First-principles data

MGGAC run on LiAgTe (Cmme) finished: direction-averaged hole mass mh (harmonic mean) = 0.594 mₑ
rVV10 run on ordered InSe0.25S0.75 (Cm, #8) (remark: doubtful: the gap is so narrow that the bands may be inverted) finished: direction-averaged hole mass mh (harmonic mean) = 0.103 mₑ
TASK run on Na2Li2TiO4 (C2/m) (remark: doubtful) finished: direction-averaged hole mass mh (harmonic mean) = 1.457 mₑ
PBEsol+D3(BJ)+U run on CaZn4Se5 (I-4m2) finished: direction-averaged hole mass mh (harmonic mean) = 0.797 mₑ
DFT-PBEsol run on SrCaBiI (R3m) finished: direction-averaged hole mass mh (harmonic mean) = 0.339 mₑ, modulus of rigidity (Hill average) = 13.43 GPa, polycrystalline Young's modulus (Hill) = 34.00 GPa, C11 = 46.26 GPa, C12 = 16.91 GPa
HLE16 run on SbInO3 (Pnma) finished: direction-averaged hole mass mh (harmonic mean) = 2.568 mₑ
vdW-DF-C09 run on Au2ZnSiS2Te2 (C2, #5) finished: direction-averaged hole mass mh (harmonic mean) = 0.579 mₑ
DFT (LDA) run on Ag3ScCl6 (R-3, #148) (remark: doubtful) finished: direction-averaged hole mass mh (harmonic mean) = 0.925 mₑ
r²SCAN+rVV10 run on Cs2TiBr4Cl2 (I4/mmm, #139) (remark: doubtful) finished: direction-averaged hole mass mh (harmonic mean) = 1.088 mₑ
PBEsol+D3 run on Ba4O3F2 (C2/m) (remark: doubtful) finished: direction-averaged hole mass mh (harmonic mean) = 2.801 mₑ
DFT (LDA) run on ordered Mg0.5Zn0.5SnO3 (R3, #146) finished: direction-averaged hole mass mh (harmonic mean) = 2.035 mₑ
DFT (LDA) run on Pb4SSe3 (R3m) finished: direction-averaged hole mass mh (harmonic mean) = 0.485 mₑ
DFT-r2SCAN run on LiPbBr3 (P21/m, #11) finished: direction-averaged hole mass mh (harmonic mean) = 2.114 mₑ, maximum phonon frequency at Γ (simulation cell) = 338.1 cm-1
DFT-r2SCAN run on Zn7S4TeSe2 (Cm, #8) finished: direction-averaged hole mass mh (harmonic mean) = 0.395 mₑ
DFT-r2SCAN run on InGe2NbO8 (I-4m2, #119) (remark: doubtful) finished: direction-averaged hole mass mh (harmonic mean) = 2.832 mₑ
DFT-HSE06 run on Cs2LiIrBr6 (P-3m1, #164) (remark: doubtful) finished: direction-averaged hole mass mh (harmonic mean) = 2.190 mₑ
optB88-vdW run on RbIrS2 (R-3m) finished: direction-averaged hole mass mh (harmonic mean) = 0.872 mₑ, modulus of rigidity (Hill average) = 43.06 GPa, polycrystalline Young's modulus (Hill) = 108.5 GPa, C11 = 168.1 GPa, C12 = 48.02 GPa
DFT-r2SCAN run on NaBeBi (P63/mmc, #194) finished: direction-averaged hole mass mh (harmonic mean) = 0.184 mₑ
PBEsol+D3 run on Rb2CdGeSe4 (I-42m, #121) finished: direction-averaged hole mass mh (harmonic mean) = 0.624 mₑ
TPSS run on Ag2HfSe3 (Imm2, #44) finished: direction-averaged hole mass mh (harmonic mean) = 0.515 mₑ
DFT-r2SCAN run on ordered CdGe0.5Si0.5As1.5P0.5 (P1, #1) finished: direction-averaged hole mass mh (harmonic mean) = 0.149 mₑ, maximum phonon frequency at Γ (simulation cell) = 438.7 cm-1, ΔE_mix vs. I-4 Cd2GeSiP4 and I-4 Cd2GeSiAs4 = 2.675 meV per atom
mTASK run on SbB3O6 (C2) (remark: doubtful) finished: direction-averaged hole mass mh (harmonic mean) = 2.583 mₑ
DFT-PBEsol run on AcScSeO6 (P312) finished: direction-averaged hole mass mh (harmonic mean) = 1.352 mₑ, modulus of rigidity (Hill average) = 53.18 GPa, polycrystalline Young's modulus (Hill) = 140.8 GPa, C11 = 235.7 GPa, C12 = 120.7 GPa
DFT-PBEsol run on SrAg2S2 (P-3m1) finished: direction-averaged hole mass mh (harmonic mean) = 0.312 mₑ, modulus of rigidity (Hill average) = 26.54 GPa, polycrystalline Young's modulus (Hill) = 70.21 GPa, C11 = 108.5 GPa, C12 = 47.59 GPa